Simulation summary

Within DFT-r2SCAN, TiMoPtCu in Pmmm is found to have an atomic volume of 14.4 Å³/atom.